Calculated properties

| Formula | Symmetry | Theory | V/N [Å^3/atom] |
|---|---|---|---|
| RaSrBiSbO6 | F-43m | HSE06 | 16 |